r²SCAN+U run on KMn2(PO4)3 (P213) finished: shear modulus G = 75 GPa, Young's modulus E = 183 GPa
DFT-r2SCAN run on (10-10) Rh2Y surface (P6_3/mmc, hexagonal) finished: surface energy per unit area = 1.9 J/m²
DFT-r2SCAN run on Mn5Ga2N (Cmmm) finished: mean atomic volume = 13 A^3/atom
DFT-r2SCAN run on Ac5Th3Ti4N14 (P4mm) finished: crystal density = 9.03 g/cc, formation energy with respect to competing phases = -78 meV atom⁻¹, cohesion energy = 6.39 eV atom⁻¹, density of states at the Fermi level = 0.07 per eV per atom
r²SCAN+U run on copper metagermanate (R-3, rhombohedral) finished: maximum local magnetic moment = 0.70 Bohr magnetons, saturation magnetisation μ_0M_s = 0.00 T, lowest energy among non-FM spin configurations, referenced to FM = -32 meV per magnetic atom
DFT-r2SCAN run on MoScW2 (P4/nmm, tetragonal) finished: formation energy from the elements = 0.0 eV atom⁻¹
r²SCAN+rVV10 run on (100) CdIn4S4Se4Zn surface (F-43m, cubic) finished: surface energy per unit area = 0.5 J/m²
DFT-r2SCAN run on LaO7Sr2V2 (P4bm, tetragonal) finished: theoretical energy gap = 0.0 eV
r²SCANh run on Be11RhSe12 (C2, monoclinic) finished: formation energy from the elements = -0.6 eV atom⁻¹
r²SCAN, from the Fermi surface run on BaAl4 (Imma) finished: mean free-carrier plasma frequency ωpl = 4.08 eV
optB86b-vdW run on hafnium nitride iodide (Pmmn, orthorhombic) finished: net magnetic moment μ = 0.0 μ_B/atom
DFT-r2SCAN run on Cd4OTe3 (I-42m, tetragonal) finished: ε∞ (r2SCAN) = 8.73
RPBE run on (10-12) Ni3Sc2Si surface (P6_3/mmc, hexagonal) finished: DFT-RPBE adsorption energy Ead of molecularly adsorbed N2 = -0.51 eV
DFT-r2SCAN run on AlB5Cr4 (Cmcm, orthorhombic) finished: surface energy γ of the lowest-energy face in its most stable termination = 1.53 J/m², proportion of aluminum on the lowest-energy crystal face as viewed from above = 92 %
DFT-r2SCAN run on C2Ge2Hf2Zr (P-3m1, trigonal) finished: shear modulus G = 92 GPa, Young's modulus E = 232 GPa
DFT-r2SCAN run on (0001) N4Pb3Zr6 surface (P6_3/mmc, hexagonal) finished: work function = 4.7 eV
DFT-r2SCAN run on RhIrB2 (C2/m) finished: formation energy from the elements = -0.3 eV atom⁻¹
r²SCAN+U run on BaMnP2O7 (P-1) finished: formation energy from the elements = -2.8 eV atom⁻¹
r²SCAN+rVV10 run on Ca7Cd4Sb4Te5 (R-3m) finished: crystal density = 5.08 g/cc, formation energy with respect to competing phases = 6 meV atom⁻¹, cohesion energy = 3.46 eV atom⁻¹
DFT-HSE06 run on ordered Mg0.7Zn0.3O (Cmmm, orthorhombic) finished: electron Fermi-surface complexity factor calculated with the HSE06 hybrid functional = 1, minimum eigenvalue of the electron effective mass tensor at the HSE06 level = 0.31 m_e, largest principal electron effective mass (HSE06) = 0.32 m_e, smallest HSE06 direct gap between the first and second conduction bands near the band edge = 2.1 eV, assured HSE06 conduction-band complexity factor = 1, assured conduction-band density of states effective mass at the HSE06 level = 0.31 m_e
DFT-r2SCAN run on MgHf2N3 (Immm) finished: mean atomic volume = 11 A^3/atom
DFT-r2SCAN run on Nd2O9Si3 (P6_3/mcm, hexagonal) finished: shear modulus G = 32 GPa, Young's modulus E = 88 GPa
DFT-r2SCAN run on ZrCoGe (Pnma), (112) surface finished: work function = 4.1 eV
r²SCAN+U (on a learned potential's structures, which DFT didn't relax again where its forces were small, with any size correction from that potential's own relaxations) run on Ni(BF4)F (C2/c), ion: F, by: vacancy, directions: 3 finished: 3D F vacancy migration barrier = 0.63 eV